Relaxed structures from a DFT study of B at the coincidence interface of Ru(0001) with TiN(001)

They can include metastable forms and reference structures, such as a clean host or a free molecule. Learned potentials proposed many of the starting structures, and made any amorphous part.

A periodic cell (BN44Ru96Ti44), relaxed in r2SCAN with the first 38 atoms held:
185
Lattice="-2.7043 9.368 0 -10.8172 0 0 -0.429 -0.5017 21.4518" pbc="T T T"
Ti -2.168 0.465 18.149
N -4.201 0.799 18.135
Ti -6.295 1.341 18.107
N -8.354 1.766 18.148
Ti -3.885 2.95 18.144
N -5.932 3.42 18.097
Ti -7.97 3.885 18.119
Ti -5.561 5.494 18.135
N -7.658 6.037 18.132
Ti -9.691 6.379 18.146
N -5.207 7.596 18.126
Ti -7.274 8.098 18.121
N -9.36 8.602 18.129
N -10.891 -0.011 18.208
Ti -10.409 2.086 18.245
N -1.807 2.53 18.185
N -10.05 4.297 18.181
Ti -12.274 4.745 18.24
N -3.506 5.061 18.154
N -11.797 6.827 18.204
Ti -3.165 7.312 18.187
Ti -11.395 8.887 18.195
Ru -6.598 -0.209 20.249
Ru -7.976 2.171 20.239
Ru -5.228 7.061 20.241
Ru -3.906 0.036 20.282
Ru -2.406 2.287 20.295
Ru -9.383 4.516 20.277
Ru -3.836 4.66 20.254
Ru -7.951 6.779 20.281
Ru -1.024 -0.087 20.388
Ru -5.298 2.245 20.419
Ru -6.622 4.506 20.42
Ru -10.725 6.883 20.445
Ru -9.309 -0.116 20.604
Ru -13.286 6.917 20.571
Ru -10.657 2.24 20.667
Ru -11.979 4.565 20.661
Ru -6.129 8.247 0.943
Ru -4.772 1.189 0.98
Ru -2.057 1.193 1.006
Ru -6.131 3.516 1.038
Ru -3.414 3.545 1.017
Ru -7.473 5.849 1.008
Ru -4.77 5.908 0.994
Ru -8.813 8.189 0.989
Ru -3.435 8.222 1.048
Ru -7.446 1.184 1.058
Ru -8.8 3.545 1.107
Ru -10.15 5.89 1.136
Ru -2.089 5.877 1.143
Ru -10.183 1.202 1.199
Ru -11.553 3.531 1.196
Ru -11.522 8.232 1.176
Ru -3.394 0.43 3.14
Ru -7.442 7.456 3.139
Ru -4.758 7.458 3.15
Ru -8.79 0.438 3.241
Ru -6.089 0.42 3.151
Ru -0.71 0.418 3.207
Ru -2.066 2.747 3.185
Ru -7.447 2.759 3.178
Ru -4.742 2.766 3.158
Ru -11.497 5.122 3.246
Ru -8.796 5.11 3.19
Ru -6.088 5.116 3.154
Ru -3.413 5.099 3.167
Ru -12.869 7.459 3.224
Ru -10.145 7.459 3.208
Ru -10.144 2.78 3.256
Ru -7.433 1.224 5.343
Ru -4.72 1.224 5.273
Ru -1.994 1.227 5.34
Ru -6.082 3.553 5.276
Ru -3.349 3.558 5.301
Ru -7.436 5.905 5.268
Ru -4.692 5.924 5.281
Ru -2 5.921 5.33
Ru -8.786 8.249 5.292
Ru -6.073 8.264 5.254
Ru -3.344 8.266 5.335
Ru -10.133 1.226 5.377
Ru -11.486 3.562 5.351
Ru -8.781 3.566 5.352
Ru -10.123 5.921 5.367
Ru -11.48 8.262 5.373
Ru -6.027 5.159 7.301
Ru -7.401 7.488 7.321
Ru -6.061 0.445 7.391
Ru -3.341 0.466 7.397
Ru -7.444 2.784 7.439
Ru -4.675 2.807 7.359
Ru -8.78 5.117 7.448
Ru -3.3 5.088 7.381
Ru -4.714 7.536 7.372
Ru -0.631 0.446 7.546
Ru -10.107 2.822 7.542
Ru -2.002 2.769 7.494
Ru -11.439 5.157 7.49
Ru -12.797 7.486 7.506
Ru -10.12 7.5 7.516
Ru -8.764 0.487 7.564
Ru -7.351 5.951 9.346
Ru -4.585 5.965 9.349
Ru -4.693 1.254 9.379
Ru -6.016 3.63 9.351
Ru -6.087 8.262 9.446
Ru -12.77 5.919 9.51
Ru -8.649 8.287 9.45
Ru -7.257 1.279 9.644
Ru -11.434 3.652 9.559
Ru -3.319 8.187 9.595
Ru -2.007 1.113 9.712
Ru -10.119 1.38 9.716
Ru -3.364 3.502 9.72
Ru -11.457 8.369 9.744
Ru -8.659 3.634 9.763
Ru -10.053 5.997 9.77
B -5.897 5.284 10.696
Ti -4.196 0.706 11.792
N -6.408 1.211 11.827
N -3.866 3.009 11.838
Ti -5.938 3.169 11.837
Ti -3.471 5.152 11.821
Ti -5.198 7.642 11.81
Ti -9.493 8.525 11.849
Ti -10.919 -0.017 11.873
N -2.152 0.459 11.859
Ti -8.508 1.668 11.869
N -10.52 2.05 11.867
Ti -1.803 2.599 11.862
N -8.142 3.767 11.87
Ti -10.217 4.203 11.893
N -12.256 4.67 11.934
Ti -7.849 6.018 11.865
N -9.846 6.319 11.885
Ti -11.909 6.754 11.886
N -3.172 7.262 11.881
N -7.352 8.052 11.863
N -11.529 8.846 11.881
N -5.682 5.461 12.072
N -4.25 0.833 13.914
Ti -3.869 2.963 13.937
N -5.975 3.361 13.93
Ti -8.07 3.815 13.929
N -5.239 7.661 13.945
N -9.424 8.49 13.943
N -10.893 -0.017 13.968
Ti -2.159 0.435 13.963
Ti -6.353 1.245 13.963
N -8.44 1.674 13.961
Ti -10.526 2.088 13.992
N -1.79 2.543 13.968
N -10.16 4.233 13.982
Ti -12.252 4.674 14.004
N -3.513 5.098 13.965
Ti -5.604 5.492 13.991
N -7.72 5.948 13.95
Ti -9.812 6.363 13.991
N -11.888 6.795 13.976
Ti -3.157 7.256 13.986
Ti -7.317 8.072 13.953
Ti -11.52 8.897 13.987
Ti -4.224 0.816 16.025
N -6.319 1.278 16.045
Ti -5.945 3.384 16.021
N -8.042 3.837 16.044
Ti -7.677 5.991 16.035
Ti -9.394 8.552 16.045
Ti -10.87 0.014 16.082
N -2.14 0.419 16.067
Ti -8.417 1.709 16.065
N -10.503 2.127 16.111
Ti -1.771 2.572 16.093
N -3.861 2.967 16.052
Ti -10.143 4.228 16.102
N -12.216 4.678 16.12
Ti -3.491 5.1 16.08
N -5.586 5.526 16.07
N -9.767 6.388 16.074
Ti -11.855 6.797 16.088
N -3.121 7.232 16.097
Ti -5.212 7.643 16.059
N -7.305 8.089 16.051
N -11.49 8.943 16.094

A periodic cell (BN44Ru95Ti44), relaxed in r2SCAN with the first 38 atoms held:
184
Lattice="-2.7043 9.368 0 -10.8172 0 0 -0.429 -0.5017 21.4518" pbc="T T T"
Ti -2.168 0.465 18.149
N -4.201 0.799 18.135
Ti -6.295 1.341 18.107
N -8.354 1.766 18.148
Ti -3.885 2.95 18.144
N -5.932 3.42 18.097
Ti -7.97 3.885 18.119
Ti -5.561 5.494 18.135
N -7.658 6.037 18.132
Ti -9.691 6.379 18.146
N -5.207 7.596 18.126
Ti -7.274 8.098 18.121
N -9.36 8.602 18.129
N -10.891 -0.011 18.208
Ti -10.409 2.086 18.245
N -1.807 2.53 18.185
N -10.05 4.297 18.181
Ti -12.274 4.745 18.24
N -3.506 5.061 18.154
N -11.797 6.827 18.204
Ti -3.165 7.312 18.187
Ti -11.395 8.887 18.195
Ru -6.598 -0.209 20.249
Ru -7.976 2.171 20.239
Ru -5.228 7.061 20.241
Ru -3.906 0.036 20.282
Ru -2.406 2.287 20.295
Ru -9.383 4.516 20.277
Ru -3.836 4.66 20.254
Ru -7.951 6.779 20.281
Ru -1.024 -0.087 20.388
Ru -5.298 2.245 20.419
Ru -6.622 4.506 20.42
Ru -10.725 6.883 20.445
Ru -9.309 -0.116 20.604
Ru -13.286 6.917 20.571
Ru -10.657 2.24 20.667
Ru -11.979 4.565 20.661
Ru -4.803 1.179 0.992
Ru -2.096 1.18 1.033
Ru -6.169 3.503 1.044
Ru -3.455 3.534 1.046
Ru -7.512 5.836 1.011
Ru -4.809 5.896 1.02
Ru -8.849 8.181 1.016
Ru -6.166 8.236 0.964
Ru -7.48 1.176 1.071
Ru -8.84 3.538 1.129
Ru -3.472 8.211 1.063
Ru -10.233 1.188 1.211
Ru -11.602 3.517 1.204
Ru -10.192 5.882 1.154
Ru -2.133 5.865 1.152
Ru -11.572 8.223 1.191
Ru -6.155 0.401 3.174
Ru -3.466 0.404 3.193
Ru -7.516 2.745 3.194
Ru -4.811 2.747 3.19
Ru -2.141 2.731 3.223
Ru -8.869 5.093 3.211
Ru -6.157 5.096 3.187
Ru -3.489 5.084 3.203
Ru -10.218 7.444 3.218
Ru -7.509 7.439 3.173
Ru -4.833 7.441 3.176
Ru -8.878 0.419 3.268
Ru -0.79 0.399 3.254
Ru -10.23 2.76 3.274
Ru -11.586 5.1 3.264
Ru -12.956 7.442 3.259
Ru -7.543 1.195 5.33
Ru -4.81 1.195 5.313
Ru -6.17 3.534 5.301
Ru -7.539 5.875 5.29
Ru -8.888 8.219 5.323
Ru -6.173 8.233 5.342
Ru -10.263 1.202 5.403
Ru -2.132 1.196 5.409
Ru -11.61 3.537 5.39
Ru -8.9 3.543 5.363
Ru -3.455 3.547 5.38
Ru -10.246 5.895 5.365
Ru -4.801 5.913 5.359
Ru -2.132 5.888 5.378
Ru -11.608 8.238 5.383
Ru -3.486 8.234 5.402
Ru -6.199 0.409 7.386
Ru -7.556 2.757 7.392
Ru -4.816 2.77 7.442
Ru -8.933 5.098 7.428
Ru -6.152 5.126 7.35
Ru -7.554 7.465 7.406
Ru -8.928 0.463 7.545
Ru -11.585 5.138 7.526
Ru -3.484 5.101 7.52
Ru -10.248 7.475 7.489
Ru -4.865 7.473 7.534
Ru -3.516 0.402 7.567
Ru -0.802 0.398 7.617
Ru -2.131 2.733 7.583
Ru -10.264 2.81 7.569
Ru -12.938 7.468 7.553
B -8.952 8.281 9.062
Ru -7.52 5.821 9.335
Ru -6.227 3.614 9.356
Ru -7.491 1.253 9.508
Ru -4.978 1.254 9.516
Ru -2.063 5.917 9.57
Ru -10.28 1.352 9.748
Ru -3.543 3.454 9.733
Ru -8.776 3.583 9.716
Ru -11.532 3.723 9.684
Ru -4.931 5.871 9.716
Ru -10.122 6.034 9.736
Ru -3.367 8.143 9.725
Ru -11.536 8.366 9.733
Ru -2.213 0.941 9.801
Ru -6.773 8.222 9.781
Ti -9.332 8.504 11.576
N -6.265 1.253 11.739
Ti -8.403 1.701 11.844
Ti -1.734 2.564 11.837
N -3.778 3.039 11.848
Ti -5.826 3.346 11.766
N -8.04 3.791 11.817
N -12.147 4.646 11.835
N -5.48 5.572 11.815
Ti -7.618 5.969 11.806
N -9.715 6.357 11.822
Ti -5.134 7.67 11.812
N -7.236 8.09 11.837
N -11.417 8.854 11.847
Ti -10.817 -0.014 11.9
N -2.088 0.478 11.884
Ti -4.137 0.814 11.86
N -10.442 2.049 11.864
Ti -10.105 4.236 11.88
Ti -3.414 5.156 11.854
Ti -11.798 6.771 11.874
N -3.076 7.298 11.855
N -4.192 0.856 13.925
Ti -6.286 1.258 13.903
N -8.36 1.689 13.929
Ti -3.811 2.999 13.94
N -5.913 3.403 13.887
Ti -7.99 3.834 13.912
N -3.44 5.119 13.944
Ti -5.53 5.526 13.912
N -7.624 5.95 13.902
Ti -9.713 6.398 13.929
N -5.17 7.668 13.928
Ti -7.275 8.077 13.922
N -9.344 8.509 13.869
Ti -11.409 8.897 13.947
N -10.817 -0.006 13.97
Ti -2.101 0.446 13.961
Ti -10.46 2.099 13.97
N -1.724 2.556 13.958
N -10.085 4.248 13.96
Ti -12.173 4.675 13.964
N -11.804 6.802 13.95
Ti -3.081 7.264 13.969
Ti -4.2 0.827 16.014
N -6.288 1.283 16.021
Ti -8.375 1.716 16.041
N -3.831 2.976 16.044
Ti -5.915 3.407 16.006
N -8.007 3.844 16.03
N -5.552 5.535 16.032
Ti -7.641 5.991 16.004
N -9.73 6.399 16.05
Ti -5.18 7.638 16.044
N -7.275 8.094 16.026
Ti -9.363 8.552 16.041
Ti -10.828 0.012 16.073
N -2.107 0.425 16.061
N -10.468 2.133 16.096
Ti -1.733 2.581 16.089
Ti -10.103 4.243 16.081
N -12.18 4.683 16.097
Ti -3.462 5.11 16.053
Ti -11.81 6.801 16.062
N -3.086 7.238 16.083
N -11.45 8.947 16.073

A periodic cell (BN44Ru95Ti44), relaxed in r2SCAN with the first 38 atoms held:
184
Lattice="-2.7043 9.368 0 -10.8172 0 0 -0.429 -0.5017 21.4518" pbc="T T T"
Ti -2.168 0.465 18.149
N -4.201 0.799 18.135
Ti -6.295 1.341 18.107
N -8.354 1.766 18.148
Ti -3.885 2.95 18.144
N -5.932 3.42 18.097
Ti -7.97 3.885 18.119
Ti -5.561 5.494 18.135
N -7.658 6.037 18.132
Ti -9.691 6.379 18.146
N -5.207 7.596 18.126
Ti -7.274 8.098 18.121
N -9.36 8.602 18.129
N -10.891 -0.011 18.208
Ti -10.409 2.086 18.245
N -1.807 2.53 18.185
N -10.05 4.297 18.181
Ti -12.274 4.745 18.24
N -3.506 5.061 18.154
N -11.797 6.827 18.204
Ti -3.165 7.312 18.187
Ti -11.395 8.887 18.195
Ru -6.598 -0.209 20.249
Ru -7.976 2.171 20.239
Ru -5.228 7.061 20.241
Ru -3.906 0.036 20.282
Ru -2.406 2.287 20.295
Ru -9.383 4.516 20.277
Ru -3.836 4.66 20.254
Ru -7.951 6.779 20.281
Ru -1.024 -0.087 20.388
Ru -5.298 2.245 20.419
Ru -6.622 4.506 20.42
Ru -10.725 6.883 20.445
Ru -9.309 -0.116 20.604
Ru -13.286 6.917 20.571
Ru -10.657 2.24 20.667
Ru -11.979 4.565 20.661
Ru -4.796 1.168 0.985
Ru -2.083 1.171 1.027
Ru -6.158 3.499 1.048
Ru -7.5 5.825 1.021
Ru -4.802 5.883 1.016
Ru -8.838 8.171 0.998
Ru -6.151 8.22 0.97
Ru -7.47 1.169 1.065
Ru -8.827 3.525 1.134
Ru -3.446 3.527 1.055
Ru -10.182 5.871 1.148
Ru -3.464 8.197 1.062
Ru -10.222 1.179 1.205
Ru -11.591 3.509 1.201
Ru -2.128 5.857 1.153
Ru -11.56 8.211 1.187
Ru -7.485 7.421 3.149
Ru -6.138 0.383 3.155
Ru -3.44 0.381 3.167
Ru -0.761 0.374 3.24
Ru -7.488 2.726 3.195
Ru -4.794 2.732 3.174
Ru -2.118 2.716 3.216
Ru -8.85 5.08 3.2
Ru -6.139 5.077 3.218
Ru -3.48 5.072 3.212
Ru -10.204 7.421 3.216
Ru -4.81 7.407 3.192
Ru -8.855 0.4 3.254
Ru -10.209 2.737 3.268
Ru -11.57 5.085 3.262
Ru -12.93 7.421 3.266
Ru -7.505 1.166 5.333
Ru -4.784 1.154 5.27
Ru -8.87 3.514 5.34
Ru -6.15 3.529 5.344
Ru -7.507 5.837 5.318
Ru -8.866 8.199 5.283
Ru -6.117 8.204 5.323
Ru -10.229 1.162 5.398
Ru -2.081 1.17 5.365
Ru -11.575 3.51 5.371
Ru -3.419 3.532 5.357
Ru -4.823 5.844 5.404
Ru -10.231 5.867 5.364
Ru -2.119 5.864 5.382
Ru -11.566 8.21 5.39
Ru -3.452 8.191 5.395
B -6.735 4.769 7.102
Ru -7.489 7.459 7.332
Ru -6.123 0.372 7.364
Ru -7.546 2.714 7.412
Ru -4.707 2.679 7.36
Ru -8.912 5.056 7.433
Ru -3.422 0.413 7.484
Ru -2.067 2.705 7.547
Ru -10.186 2.767 7.53
Ru -11.58 5.096 7.514
Ru -3.467 5.059 7.547
Ru -10.216 7.444 7.492
Ru -0.746 0.333 7.605
Ru -8.853 0.429 7.556
Ru -12.89 7.43 7.563
Ru -4.8 7.395 7.555
Ru -6.021 3.73 9.133
Ru -7.279 5.834 9.163
Ru -4.797 1.183 9.438
Ru -8.798 8.239 9.408
Ru -7.338 1.268 9.562
Ru -11.462 3.602 9.586
Ru -1.99 5.875 9.597
Ru -6.276 8.204 9.618
Ru -10.163 1.334 9.72
Ru -10.117 5.948 9.724
Ru -3.346 8.105 9.718
Ru -2.062 1.042 9.769
Ru -3.436 3.44 9.762
Ru -8.659 3.634 9.759
Ru -4.783 5.854 9.817
Ru -11.478 8.352 9.762
Ti -5.882 3.32 11.653
Ti -7.707 6.034 11.65
Ti -4.131 0.799 11.809
N -6.331 1.291 11.77
Ti -8.437 1.721 11.847
N -3.806 3.05 11.843
N -8.046 3.823 11.807
N -5.514 5.577 11.826
N -9.754 6.345 11.83
N -7.231 8.117 11.776
Ti -9.427 8.586 11.817
Ti -10.841 0.024 11.895
N -2.092 0.514 11.879
N -10.462 2.081 11.863
Ti -1.737 2.62 11.863
Ti -10.141 4.232 11.871
N -12.183 4.696 11.904
Ti -3.409 5.162 11.87
Ti -11.824 6.781 11.888
N -3.085 7.32 11.893
Ti -5.12 7.666 11.857
N -11.458 8.884 11.876
N -4.208 0.866 13.906
Ti -6.296 1.315 13.919
N -8.382 1.712 13.939
Ti -3.842 3 13.921
N -5.928 3.42 13.865
Ti -7.998 3.876 13.89
Ti -5.568 5.515 13.879
N -7.641 5.972 13.872
Ti -9.719 6.381 13.941
N -5.185 7.68 13.938
Ti -7.277 8.077 13.912
N -9.358 8.523 13.912
N -10.836 0.015 13.976
Ti -2.114 0.476 13.963
Ti -10.469 2.117 13.985
N -1.742 2.575 13.97
N -10.099 4.262 13.962
Ti -12.188 4.7 13.992
N -3.464 5.129 13.96
N -11.818 6.818 13.968
Ti -3.096 7.284 13.987
Ti -11.453 8.914 13.973
Ti -4.206 0.829 16.012
N -6.294 1.298 16.026
Ti -8.384 1.729 16.048
N -3.842 2.983 16.039
Ti -5.926 3.414 16.008
N -8.013 3.854 16.023
N -5.562 5.54 16.024
Ti -7.641 6.003 16.018
Ti -5.19 7.643 16.041
N -7.28 8.099 16.025
Ti -9.363 8.566 16.023
Ti -10.841 0.027 16.079
N -2.117 0.433 16.062
N -10.476 2.143 16.104
Ti -1.743 2.591 16.092
Ti -10.106 4.247 16.087
N -12.189 4.692 16.111
Ti -3.476 5.115 16.063
N -9.732 6.401 16.052
Ti -11.821 6.805 16.075
N -3.094 7.245 16.092
N -11.46 8.958 16.084

A slab (BN44Ru96Ti44), relaxed in r2SCAN with the first 38 atoms held:
185
Lattice="-2.7043 9.368 0 -10.8172 0 0 0 0 32.19" pbc="T T F"
N -4.201 0.799 12.841
Ti -6.295 1.341 12.812
Ti -3.885 2.95 12.849
N -5.932 3.42 12.803
Ti -7.97 3.885 12.824
Ti -5.561 5.494 12.841
N -7.658 6.037 12.838
N -5.207 7.596 12.832
Ti -7.274 8.098 12.827
N -9.36 8.602 12.834
Ti -2.168 0.465 12.855
N -8.354 1.766 12.853
N -1.807 2.53 12.89
N -10.05 4.297 12.887
Ti -1.456 4.745 12.945
N -3.506 5.061 12.86
Ti -9.691 6.379 12.852
N -11.797 6.827 12.91
Ti -3.165 7.312 12.892
Ti -11.395 8.887 12.901
N -2.778 9.357 12.914
Ti -10.409 2.086 12.95
Ru -7.976 2.171 14.945
Ru -5.228 7.061 14.946
Ru -3.906 0.036 14.987
Ru -2.406 2.287 15.001
Ru -9.383 4.516 14.982
Ru -3.836 4.66 14.959
Ru -7.951 6.779 14.987
Ru -9.302 9.159 14.955
Ru -5.298 2.245 15.125
Ru -6.622 4.506 15.125
Ru -3.728 9.281 15.093
Ru -10.725 6.883 15.151
Ru -2.468 6.917 15.277
Ru -12.013 9.252 15.31
Ru -10.657 2.24 15.373
Ru -11.979 4.565 15.367
N -2.115 0.434 6.516
N -6.3 1.29 6.502
N -10.481 2.141 6.518
N -3.836 2.989 6.509
N -8.023 3.845 6.506
N -1.38 4.692 6.52
N -5.559 5.544 6.503
N -9.744 6.399 6.513
N -3.099 7.245 6.519
N -7.282 8.101 6.501
N -11.465 8.955 6.518
Ti -0.028 0.012 6.684
Ti -4.201 0.86 6.661
Ti -8.398 1.716 6.674
Ti -1.743 2.567 6.682
Ti -5.93 3.415 6.655
Ti -10.116 4.267 6.681
Ti -3.462 5.118 6.676
Ti -7.659 5.971 6.661
Ti -11.831 6.822 6.683
Ti -5.185 7.671 6.668
Ti -9.378 8.529 6.667
N -4.208 0.861 8.631
Ti -6.302 1.29 8.649
N -8.392 1.712 8.649
N -5.93 3.416 8.622
Ti -5.557 5.542 8.648
N -7.65 5.971 8.631
N -5.19 7.674 8.641
Ti -7.281 8.099 8.647
N -9.373 8.526 8.639
N -0.028 0.012 8.661
Ti -2.118 0.436 8.665
Ti -10.481 2.136 8.674
N -1.746 2.567 8.664
Ti -3.837 2.986 8.656
Ti -8.022 3.848 8.653
N -10.112 4.266 8.662
Ti -1.378 4.697 8.676
N -3.466 5.121 8.652
Ti -9.742 6.398 8.662
N -11.831 6.822 8.659
Ti -3.099 7.254 8.673
Ti -11.465 8.948 8.671
Ti -4.198 0.841 10.708
Ti -8.398 1.725 10.735
Ti -5.926 3.42 10.699
Ti -3.467 5.105 10.739
Ti -7.655 5.995 10.707
Ti -5.185 7.648 10.725
Ti -9.379 8.551 10.721
Ti -0.03 0.018 10.756
N -2.116 0.431 10.781
N -6.299 1.293 10.754
N -10.481 2.142 10.818
Ti -1.742 2.575 10.769
N -3.837 2.98 10.771
N -8.021 3.852 10.761
Ti -10.118 4.257 10.772
N -1.377 4.691 10.819
N -5.56 5.54 10.761
N -9.743 6.401 10.78
Ti -11.83 6.813 10.754
N -3.097 7.245 10.8
N -7.282 8.101 10.755
N -11.467 8.955 10.802
Ru -5.226 0.674 17.148
Ru -6.583 7.727 17.121
Ru -7.892 0.667 17.226
Ru -2.515 0.668 17.174
Ru -6.587 2.997 17.207
Ru -3.876 3.024 17.188
Ru -7.926 5.327 17.181
Ru -5.229 5.384 17.164
Ru -9.264 7.675 17.166
Ru -3.893 7.699 17.212
Ru -9.244 3.029 17.275
Ru -10.594 5.374 17.298
Ru -2.551 5.354 17.302
Ru -11.973 7.712 17.338
Ru -10.643 0.678 17.353
Ru -1.2 3.007 17.351
Ru -5.225 2.231 19.33
Ru -6.572 4.577 19.34
Ru -3.9 4.57 19.337
Ru -7.919 6.918 19.319
Ru -5.244 6.923 19.329
Ru -9.268 9.25 19.338
Ru -6.583 9.256 19.324
Ru -10.621 2.249 19.398
Ru -7.921 2.227 19.356
Ru -2.553 2.219 19.352
Ru -11.984 4.591 19.387
Ru -9.269 4.577 19.375
Ru -10.616 6.924 19.383
Ru -2.537 6.926 19.378
Ru -11.969 9.272 19.396
Ru -3.899 9.253 19.363
Ru -10.638 0.671 21.509
Ru -7.92 0.674 21.516
Ru -5.223 0.674 21.464
Ru -2.529 0.676 21.507
Ru -9.276 3.016 21.527
Ru -6.572 3.018 21.485
Ru -3.878 3.02 21.497
Ru -1.179 3.014 21.496
Ru -10.63 5.358 21.508
Ru -7.923 5.363 21.497
Ru -5.229 5.362 21.48
Ru -2.531 5.357 21.494
Ru -11.982 7.698 21.518
Ru -9.27 7.701 21.503
Ru -6.58 7.702 21.491
Ru -3.884 7.701 21.5
Ru -10.638 2.235 23.649
Ru -7.925 2.24 23.634
Ru -5.226 2.233 23.642
Ru -2.525 2.24 23.638
Ru -11.993 4.576 23.649
Ru -9.282 4.581 23.643
Ru -6.572 4.575 23.642
Ru -3.874 4.574 23.64
Ru -10.63 6.914 23.647
Ru -7.928 6.922 23.64
Ru -5.228 6.907 23.638
Ru -2.527 6.922 23.639
Ru -11.984 9.261 23.646
Ru -9.274 9.268 23.638
Ru -6.586 9.261 23.637
Ru -3.88 9.257 23.642
Ru -10.638 0.662 25.682
Ru -7.927 0.676 25.687
Ru -5.217 0.711 25.686
Ru -2.525 0.672 25.686
Ru -9.289 3.019 25.692
Ru -6.575 3.012 25.687
Ru -3.872 3.014 25.687
Ru -1.168 3.018 25.685
Ru -10.67 5.33 25.689
Ru -7.928 5.256 25.744
Ru -5.193 5.328 25.685
Ru -2.519 5.367 25.682
Ru -11.984 7.694 25.689
Ru -6.488 7.749 25.744
Ru -3.877 7.704 25.688
Ru -9.368 7.753 25.743
B -7.928 6.919 26.865

A slab (BN44Ru96Ti44), relaxed in r2SCAN with the first 38 atoms held:
185
Lattice="-2.7043 9.368 0 -10.8172 0 0 0 0 32.19" pbc="T T F"
N -4.201 0.799 12.841
Ti -6.295 1.341 12.812
Ti -3.885 2.95 12.849
N -5.932 3.42 12.803
Ti -7.97 3.885 12.824
Ti -5.561 5.494 12.841
N -7.658 6.037 12.838
N -5.207 7.596 12.832
Ti -7.274 8.098 12.827
N -9.36 8.602 12.834
Ti -2.168 0.465 12.855
N -8.354 1.766 12.853
N -1.807 2.53 12.89
N -10.05 4.297 12.887
Ti -1.456 4.745 12.945
N -3.506 5.061 12.86
Ti -9.691 6.379 12.852
N -11.797 6.827 12.91
Ti -3.165 7.312 12.892
Ti -11.395 8.887 12.901
N -2.778 9.357 12.914
Ti -10.409 2.086 12.95
Ru -7.976 2.171 14.945
Ru -5.228 7.061 14.946
Ru -3.906 0.036 14.987
Ru -2.406 2.287 15.001
Ru -9.383 4.516 14.982
Ru -3.836 4.66 14.959
Ru -7.951 6.779 14.987
Ru -9.302 9.159 14.955
Ru -5.298 2.245 15.125
Ru -6.622 4.506 15.125
Ru -3.728 9.281 15.093
Ru -10.725 6.883 15.151
Ru -2.468 6.917 15.277
Ru -12.013 9.252 15.31
Ru -10.657 2.24 15.373
Ru -11.979 4.565 15.367
N -2.115 0.434 6.516
N -6.299 1.29 6.502
N -10.48 2.142 6.518
N -3.835 2.989 6.509
N -8.022 3.845 6.506
N -1.379 4.692 6.519
N -5.558 5.545 6.503
N -9.743 6.399 6.513
N -3.098 7.245 6.519
N -7.281 8.102 6.501
N -11.464 8.956 6.518
Ti -0.027 0.013 6.684
Ti -4.201 0.86 6.661
Ti -8.397 1.716 6.674
Ti -1.742 2.567 6.682
Ti -5.929 3.415 6.654
Ti -10.115 4.267 6.68
Ti -3.461 5.119 6.675
Ti -7.658 5.971 6.66
Ti -11.83 6.822 6.683
Ti -5.184 7.672 6.668
Ti -9.377 8.53 6.667
N -4.208 0.861 8.631
Ti -6.301 1.29 8.649
N -8.392 1.712 8.649
N -5.929 3.417 8.622
Ti -5.556 5.542 8.648
N -7.65 5.972 8.631
N -5.189 7.675 8.642
Ti -7.28 8.1 8.647
N -9.373 8.526 8.639
N -0.027 0.012 8.661
Ti -2.117 0.436 8.665
Ti -10.48 2.137 8.674
N -1.746 2.568 8.664
Ti -3.837 2.987 8.655
Ti -8.022 3.848 8.653
N -10.112 4.267 8.662
Ti -1.377 4.697 8.676
N -3.466 5.121 8.652
Ti -9.741 6.398 8.661
N -11.831 6.823 8.659
Ti -3.099 7.254 8.672
Ti -11.465 8.948 8.671
Ti -4.198 0.841 10.709
Ti -8.397 1.725 10.736
Ti -5.926 3.421 10.699
Ti -3.467 5.105 10.74
Ti -7.655 5.995 10.707
Ti -5.184 7.648 10.725
Ti -9.378 8.551 10.721
Ti -0.029 0.018 10.755
N -2.116 0.431 10.781
N -6.298 1.293 10.754
N -10.481 2.142 10.818
Ti -1.742 2.576 10.769
N -3.837 2.981 10.77
N -8.02 3.852 10.761
Ti -10.118 4.257 10.772
N -1.377 4.691 10.819
N -5.56 5.541 10.761
N -9.742 6.402 10.78
Ti -11.83 6.813 10.754
N -3.097 7.245 10.8
N -7.282 8.102 10.755
N -11.467 8.955 10.802
Ru -5.227 0.674 17.148
Ru -6.587 7.728 17.115
Ru -7.893 0.669 17.225
Ru -2.517 0.672 17.173
Ru -6.587 2.999 17.209
Ru -3.877 3.026 17.192
Ru -7.927 5.33 17.173
Ru -5.231 5.385 17.169
Ru -9.263 7.673 17.16
Ru -3.893 7.701 17.211
Ru -9.246 3.032 17.275
Ru -10.597 5.375 17.301
Ru -2.552 5.354 17.302
Ru -11.976 7.712 17.339
Ru -10.643 0.679 17.353
Ru -1.202 3.01 17.352
Ru -5.227 2.236 19.34
Ru -6.572 4.58 19.34
Ru -3.906 4.572 19.345
Ru -7.921 6.92 19.328
Ru -5.247 6.922 19.319
Ru -9.268 9.253 19.335
Ru -6.586 9.262 19.322
Ru -7.921 2.229 19.353
Ru -2.557 2.225 19.352
Ru -10.624 2.254 19.398
Ru -11.987 4.594 19.394
Ru -9.27 4.58 19.374
Ru -10.619 6.926 19.379
Ru -2.539 6.926 19.384
Ru -11.972 9.274 19.394
Ru -3.9 9.256 19.361
Ru -10.642 0.675 21.507
Ru -7.922 0.674 21.508
Ru -5.227 0.681 21.484
Ru -2.531 0.678 21.498
Ru -9.279 3.023 21.519
Ru -6.574 3.024 21.5
Ru -3.884 3.025 21.52
Ru -1.181 3.021 21.497
Ru -10.632 5.359 21.521
Ru -7.922 5.364 21.493
Ru -5.233 5.364 21.511
Ru -2.538 5.36 21.506
Ru -11.99 7.702 21.516
Ru -9.272 7.708 21.494
Ru -6.585 7.71 21.478
Ru -3.883 7.707 21.492
Ru -10.638 2.247 23.648
Ru -7.939 2.234 23.604
Ru -2.514 2.231 23.604
Ru -11.994 4.58 23.649
Ru -9.28 4.582 23.642
Ru -10.633 6.928 23.641
Ru -7.93 6.926 23.637
Ru -5.232 6.94 23.596
Ru -2.532 6.925 23.647
Ru -11.987 9.268 23.647
Ru -9.285 9.268 23.638
Ru -6.585 9.266 23.636
Ru -3.881 9.264 23.645
Ru -5.232 2.238 23.66
Ru -6.583 4.583 23.664
Ru -3.882 4.583 23.657
Ru -10.631 0.679 25.68
Ru -7.931 0.675 25.686
Ru -5.228 0.653 25.693
Ru -2.536 0.675 25.681
Ru -9.288 3.025 25.686
Ru -1.172 3.025 25.682
Ru -10.642 5.361 25.686
Ru -7.953 5.378 25.693
Ru -2.5 5.381 25.695
Ru -11.997 7.697 25.683
Ru -9.279 7.704 25.683
Ru -6.591 7.706 25.681
Ru -3.867 7.703 25.682
Ru -6.637 2.986 25.765
Ru -3.82 2.978 25.765
Ru -5.241 5.438 25.77
B -5.215 3.809 26.949
